DFT results

L11 PtCu (space group R-3m), +1% biaxial strain in the (0001) plane
functional: SCAN
V/N: 13.5 Å^3/atom

InB3P4 (space group P-43m), on the lattice of GaB3P4
functional: PBE0
calculated electronic band gap: 1.16 eV

Ta (space group Im-3m), at 10 GPa
functional: PBE
DOS within ~0.2 eV of EF: 1.285 states/eV per atom
⟨vF⟩: 6.231 10⁵ m/s
isotropically averaged Drude plasma energy: 9.206 eV
mean ρ0 × λ over crystal directions: 4.079 10⁻¹⁶ Ω m²
observed: Ta (Im-3m) at ambient pressure: plasma energy = 6.2 eV

WMo2VS8 (space group P3m1), +3% biaxial strain in the (0001) plane
functional: PBE+D3(BJ)
lattice strain perpendicular to the (0001) planes: -0.957 %